According to rev-vdW-DF2, the band of the O-H stretch of OH bonded to Zr (the 3rd highest in wavenumber of 3 such; one mode per cell) at the reacting site before the step Zr-O-H* + HfCl4 → Zr-O-HfCl3* + HCl (earlier: ZrCl4 binds at O-H and loses Cl as HCl, then H2O replaces the grafted group's Cl with OH, releasing HCl (three times)) on α-cristobalite SiO2(101) with 4.9 single silanols per nm² (1.6 nm² cell) (remark: such values missed their lab check in r2SCAN+rVV10) has a harmonic vibrational frequency of 3678 cm⁻¹.
According to HSE, the complex formed by substitutional carbon on the oxygen site and substitutional yttrium on the hafnium site (C_O–Y_Hf) in baddeleyite-type hafnia (q = 0, S = 1/2, 3-fold coordinated O site with a mean Hf–O distance of 2.08 Å, approximate C1 symmetry) has a total spin population on the C atoms of 0.72 electrons, a total spin population on the Hf atoms of 0.07 electrons, a total spin population on the O atoms of 0.21 electrons and a total spin population on the Y atoms of 0.00 electrons.